DFT results

vdW-DF2 predicts that HKNaP [P3m1] has an average volume per atom of 24.1 Å³ per atom.

PET-OMat-S (machine-learned potential) gives Hf4Ta2Nb2SiGe3 [C2] an aggregate shear-wave velocity VS of 2.513 km s⁻¹ and a θD from elastic constants of 317.0 K.

DFT (r2SCAN) gives CdCl6Na2Sn [R3] an average volume per atom of 26.2 Å³ per atom.

DFT (LDA) predicts that chalcopyrite GeSb2Zn (under biaxial strain of +1.5% in the (001) plane) has a total energy per atom referenced to zero strain of 3.152 meV per atom and an average in-plane normal stress (+ tensile, − compressive) of 1.227 GPa.

r2SCAN+D3(BJ)-ATM predicts that CdMg2S2Se2Zn [Amm2] has an average electron effective mass of 0.20 m0.

BEEF-vdW gives D022 Ga3Nb (+1.6% [001] uniaxial strain) a near-Fermi-level density of states (DOS, window half-width ≈ 0.2 eV) of 0.167 states/eV per atom, an average vF of 3.383 10⁵ m/s, an ωp (basal plane) of 2.146 eV, a mean ρ0 × λ over crystal directions of 47.81 10⁻¹⁶ Ω m², a product of resistivity and electron mean free path in the ab plane of 54.20 10⁻¹⁶ Ω m² and an out-of-plane (c-axis) ρλ product of 38.68 10⁻¹⁶ Ω m².

PET-MAD-S 1.6 (machine-learned potential) gives Ga4Sc3Si2 [P-62m] a bulk modulus B of 83 GPa.

DFT (r2SCAN) predicts that MoFe3Si2 [P4/mmm] has a near-Fermi-level density of states (DOS, window half-width ≈ 0.4 eV) of 0.522 states/eV per atom and a highest Gamma-point phonon wavenumber of the calculated cell of 464.7 1/cm.